## In2AlP3 (P3m1)
DFT-PBEsol results
V/N: 23.7 Å3/atom

## moncheite (PtTe2)
DFT-r2SCAN results
DOS within ~0.2 eV of E_F: 0.401 states/eV per atom

## TiSi (Cmmm)
DFT-PBEsol results
frequency of the lowest Γ-point optical mode (negative values denote imaginary frequencies): 143.3 cm⁻¹

## Ba2ScNbO6 (P4/mmm)
DFT-PBEsol results
lattice parameter along the a axis: 4.092 Å
unit-cell edge length c: 8.251 Å
density: 6.112 g/cc
average nearest-neighbor distance: 2.162 Å

## NiAs-type MgTe (P63/mmc)
GW (G0W0 from PBE) results
computed bandgap energy: 1.58 eV
measured: MgTe (phase not stated): band gap 3.49 eV

## SnGe2SiO8 (Pmmm)
rigid-ion Morse (force field) results
frequency of the lowest Γ-point optical mode (negative values denote imaginary frequencies): -101.9 cm⁻¹

## BaSr2Hf3O9 (P-3m1)
DFT-PBEsol results
electron effective mass: 0.46 m_0

## TiRu2NbO8 (Cmmm)
optB88-vdW results
remark: doubtful: it includes the strain energy of another functional's geometry
E_form: -2.35 eV per atom

## ZrSiO4 (P2/c)
DFT-PBE results
electron effective mass: 1.68 m_0

## Mo4FeCoB4 (P4/m), (110)-plane biaxial strain: -2%
revPBE results
DOS within ~0.2 eV of E_F: 0.549 states/eV per atom
spin polarization near E_F: -12.16 %
maximum atom-resolved spin moment: 1.837 μB

## Cs2NaBiF6 (Fm-3m), on the lattice of Cs2CuBiF6
DFT-PBEsol results
computed direct gap E_g,dir: 5.192 eV

## WMoSe4, sheet, on the lattice of WMoS4
r2SCAN+rVV10 results
computed direct gap E_g,dir: 1.564 eV

## TiTa2Si6 (C222), uniaxial strain ε = -3% along [010]
DFT-PBE results
DOS within ~0.2 eV of E_F: 0.235 states/eV per atom
E(ε) − E(0): 15.22 meV atom⁻¹
axial stress under uniaxial loading (tensile positive): -11.50 GPa

## SnC (R-3m)
DFT (LDA) results
DOS within ~0.2 eV of E_F: 0.134 states/eV per atom

## rocksalt VC, (001)-plane biaxial strain: -2%
DFT-r2SCAN results
remark: without LO-TO splitting
ω_max(Γ): 603 cm⁻¹

## SnZn2O3 (Immm)
DFT-PBEsol results
V/N: 11.9 Å3/atom